Simulation summary

With ωB97M-V//ωB97X-D3(BJ), we obtain for gaseous HONO (name: nitrous acid) a N 2p share of the extra electron's orbital in the relaxed anion of 55 %, a O 2p share of the extra electron's orbital in the relaxed anion of 43 % and a root-mean-square radius of the extra electron's orbital in the relaxed anion of 1.2 Å.
With ωB97M-V//ωB97X-D3(BJ), we obtain for gaseous Rh(CO)2(NO) (name: dicarbonyl(nitrosyl)rhodium) a N 2p share of the extra electron's orbital in the relaxed anion of 46 %, a O 2p share of the extra electron's orbital in the relaxed anion of 35 %, a C 2p share of the extra electron's orbital in the relaxed anion of 12 % and a root-mean-square radius of the extra electron's orbital in the relaxed anion of 2.0 Å.